According to DFT-PBEsol, Ga7P3As4 in R3m has a Hill shear modulus of 47.15 GPa, an isotropic Young's modulus in the Voigt–Reuss–Hill (VRH) scheme of 117.1 GPa, an elastic constant C11 of 146.4 GPa and an elastic constant C12 of 44.44 GPa.
According to DFT (r2SCAN), Sb substituting for Sn in Mg2ScSn in P4/mmm (1 in 8) has a DOS near EF (about ±0.4 eV) of 0.386 states/eV per atom.